First-principles data

GaBP2 in P3m1, trigonal, biaxially strained by -1.6% in the (11-20) plane | DFT-HSE06 | calculated band gap 0.53 eV
TaNiCo4 in F-43m, cubic, in the TaIrCo4 lattice | DFT-r2SCAN | calculated band gap 0.00 eV
Ba3Hf2Se7 in I4/mmm, tetragonal | DFT-HSE06 | calculated band gap 0.97 eV
CrPt3S8 in C2/m, monoclinic | HSE12s | calculated band gap 0.00 eV
Fe2Pd3Pt3 in Fmmm, orthorhombic | DFT (LDA) | calculated band gap 0.00 eV
9R-ZnS | DFT-HSE06 | calculated band gap 3.36 eV; vs experiment: ZnS (zinc blende, F-43m): band gap 3.7 eV
PbS in Cmcm, at 6 GPa | rev-vdW-DF2 | calculated band gap 0.82 eV; vs experiment: PbS (Fm-3m) at ambient pressure: band gap 0.39 eV (300 K)
Ca2SnPbAsP in P4mm, tetragonal, biaxially strained by +3% in the (001) plane | HISS | calculated band gap 0.00 eV